DFT results

When zinc-blende InSb [F-43m] (+2% uniaxial strain along [110], other dimensions held) is calculated with DFT-r2SCAN, the strain-induced change in total energy is 3.161 meV per atom and the uniaxial stress (tension positive) is 1.447 GPa.
When orthorhombic SnSiO<sub>4</sub> [Pnc2] is calculated with optB86b-vdW, the theoretical smallest direct gap is 2.428 eV.
When monoclinic Cu<sub>4</sub>SiGeTe<sub>6</sub> [Cm] is calculated with SevenNet-0 (machine-learned potential), the volume is 27.1 Å3/atom.
When monoclinic CsRbIn<sub>2</sub>O<sub>2</sub> [Cm] is calculated with DFT-PBEsol, the volume is 25.7 Å3/atom.
We ran DFT-PBEsol on hexagonal WN [P-6m2] (remark: without LO-TO splitting) and found that its highest-frequency Γ mode without LO–TO splitting is 481 cm⁻¹.
We ran DFT-PBEsol on trigonal Sn<sub>3</sub>Ge<sub>4</sub>C [P3m1] (+1% uniaxial strain parallel to [0001]) and found that its strain-induced change in total energy is 1.060 meV per atom and its uniaxial stress (tension positive) is 1.339 GPa.
We ran MACE-MPA-0 (machine-learned potential) on rhombohedral In<sub>6</sub>AlAs<sub>6</sub>Sb [R3m] (using the In<sub>6</sub>AlP<sub>6</sub>Sb cell parameters) and found that its lowest optical-branch frequency at the BZ center (negative for an imaginary mode) is 18.85 cm⁻¹.
We ran r2SCAN-L on tetragonal SrTiNiAs<sub>2</sub> [I-4m2] and found that its enthalpy of formation is -0.95 eV per atom.